DFT results

Task: estimate the DFT (r2SCAN) result for a neutral H interstitial in Ca2PdAu (space group P4/mmm) (32-atom cell).
Answer: maximum host-atom displacement 0.097 Å